Computed values

Q: What does HSE06 on r²SCAN geometries give for HfO2 in Pca2_1 (polar orthorhombic structure with a > c > b, (110) plane sheared in the [001] direction, all other stresses relaxed to zero) (remark: on a coarse k-mesh that may miss the band edges)?
A: The band gap (at r2SCAN's highest stress) is 5.99 eV.

Q: What does HSE06 on r²SCAN geometries give for GeTe in R3m (polar rhombohedral, (0001) plane sheared in the [-12-10] direction, all other stresses relaxed to zero) (remark: on a coarse k-mesh that may miss the band edges)?
A: The band gap (at r2SCAN's highest stress) is 0.91 eV.

Task: estimate the HSE06 on r²SCAN geometries result for CdTe in F-43m (in tension along [210], other stresses relaxed) (remark: on a coarse k-mesh that may miss the band edges).
Answer: band gap (at r2SCAN's highest stress) 1.02 eV

Task: estimate the HSE06 on r²SCAN geometries result for GaSb in F-43m (uniaxial tension along [111] superimposed on a constant hydrostatic pressure of 4 GPa, other stress components relaxed, stress and strain relative to the hydrostatic state) (remark: on a coarse k-mesh that may miss the band edges).
Answer: band gap (at r2SCAN's highest stress) 0.00 eV

Q: What does DFT (r2SCAN) give for an ordered alloy with Si on 1 of 8 In sites in InP in F-43m (F-43m In7SiP8 cell, zero net charge, (111)[11-2] shear deformation with all other strains free to relax) (remark: on a coarse k-mesh that may miss the band edges)?
A: The band gap (from the highest filled to the lowest empty level, so zero if the guest adds carriers, at r2SCAN's highest stress) is 0.00 eV.

Q: What does DFT (r2SCAN) give for cleavage on the (110) plane of SrF2 in Fm-3m (cubic fluorite lattice, fracture between atomic layers initially separated by 2.05 Å, both terminating layers containing strontium and fluorine) (remark: on a k-mesh that may miss the band edges)?
A: The calculated band gap (at a rigid opening of 1.05 Å) is 6.59 eV, the calculated band gap (at a rigid opening of 1.4 Å) is 6.26 eV, the calculated band gap (at a rigid opening of 1.9 Å) is 5.89 eV, the calculated band gap (at a rigid opening of 2.6 Å) is 5.62 eV and the calculated band gap (at a rigid opening of 3.6 Å) is 5.54 eV.

Q: What does r²SCAN+rVV10 give for cleavage on the (10-10) plane of SnS2 in P-3m1 (1T, fracture plane between atomic planes 1.06 Å apart, S termination on both cleaved faces) (remark: on a k-mesh that may miss the band edges)?
A: The calculated band gap (at a rigid opening of 0.15 Å) is 1.69 eV, the calculated band gap (at a rigid opening of 0.3 Å) is 1.61 eV, the calculated band gap (at a rigid opening of 0.45 Å) is 1.54 eV, the calculated band gap (at a rigid opening of 0.51 Å) is 1.51 eV, the calculated band gap (at a rigid opening of 0.6 Å) is 1.48 eV and the calculated band gap (at a rigid opening of 0.8 Å) is 1.37 eV.

Q: What does HSE06 on r²SCAN geometries give for ZrO2 in P2_1/c (monoclinic baddeleyite phase, a < b < c, β = 99°, sheared on the (110) plane in the [001] direction, other stresses relaxed to zero) (remark: on a coarse k-mesh that may miss the band edges)?
A: The band gap (at r2SCAN's highest stress) is 5.27 eV.

Q: What does HSE06 on r²SCAN geometries give for an ordered alloy with Sn on 1 of 16 Ge sites in Ge in Fd-3m (F-43m Ge15Sn cell, zero net charge, (111)[11-2] shear deformation with all other strains free to relax) (remark: on a coarse k-mesh that may miss the band edges)?
A: The band gap (from the highest filled to the lowest empty level, so zero if the guest adds carriers, at r2SCAN's highest stress) is 0.00 eV.

Task: estimate the HSE06 on r²SCAN geometries result for CdS in P6_3mc (B4 structure, tensile axis ∥ [0001], uniaxial stress state) (remark: on a coarse k-mesh that may miss the band edges).
Answer: band gap (at r2SCAN's highest stress) 1.31 eV

Q: What does HSE06 on r²SCAN geometries give for InAs in F-43m (compressed along the [111] axis, cell otherwise free to relax) (remark: past the first instability in r2SCAN; on a coarse k-mesh that may miss the band edges)?
A: The band gap (at r2SCAN's highest stress) is 0.00 eV.

Q: What does DFT (r2SCAN) give for cleavage through a sheet of interstitial H in the (100) plane of Ga2O3 in C2/m (β-gallia-type structure, axes b < c < a, β = 104°, 11.29 H per nm² or 2 per primitive cell of the plane, neutral cell, cut between atomic planes 1.83 Å apart, with O outermost on both sides) (remark: the guests' form in the crystal is probably only metastable; on a k-mesh that may miss the band edges)?
A: The calculated band gap (at a rigid opening of 2.2 Å) is 2.64 eV.

Task: estimate the DFT (r2SCAN) result for BaTiO3 in P4mm (tetragonal perovskite structure, in shear on (011) along [100], other stresses relaxed) (remark: in r2SCAN the structure is unstable, or nearly so, even before it's strained; on a k-mesh that may miss the band edges).
Answer: calculated band gap (at 10.5% shear strain) 3.10 eV, calculated band gap (at 14% shear strain) 3.22 eV, calculated band gap (at 15.8% shear strain) 3.32 eV, calculated band gap (at 17.5% shear strain) 3.39 eV and calculated band gap (at 21% shear strain) 3.54 eV

Task: estimate the DFT (r2SCAN) result for cleavage on the (110) plane of TiO2 in I41/amd (anatase structure, cut between atomic planes 1.34 Å apart, with Ti and O outermost on both sides) (remark: on a k-mesh that may miss the band edges).
Answer: calculated band gap (at a rigid opening of 0.15 Å) 2.48 eV, calculated band gap (at a rigid opening of 0.3 Å) 2.33 eV, calculated band gap (at a rigid opening of 0.45 Å) 2.21 eV, calculated band gap (at a rigid opening of 0.53 Å) 2.15 eV, calculated band gap (at a rigid opening of 0.6 Å) 2.11 eV and calculated band gap (at a rigid opening of 0.8 Å) 2.02 eV

Task: estimate the DFT (r2SCAN) result for cleavage on the (10-10) plane of BN in P6_3mc (B4 structure, cut through a 1.47 Å interplanar gap, each side ending in B and N atoms) (remark: on a k-mesh that may miss the band edges).
Answer: calculated band gap (rigidly separated, far apart) 2.28 eV

Q: What does HSE06 on r²SCAN geometries give for BP in F-43m (tensile axis ∥ [111], all other σ_ij = 0) (remark: on a coarse k-mesh that may miss the band edges)?
A: The band gap (at r2SCAN's highest stress) is 1.44 eV.

Task: estimate the DFT (r2SCAN) result for BeTe in F-43m (tensile axis ∥ [100], all other σ_ij = 0) (remark: on a k-mesh that may miss the band edges; past the first instability in r2SCAN).
Answer: calculated band gap (at 30% tensile strain) 0.98 eV, calculated band gap (at 32.5% tensile strain) 0.80 eV, calculated band gap (at 35% tensile strain) 0.63 eV, calculated band gap (at 37.5% tensile strain) 0.40 eV, calculated band gap (at 40% tensile strain) 0.00 eV and calculated band gap (at 42.5% tensile strain) 0.00 eV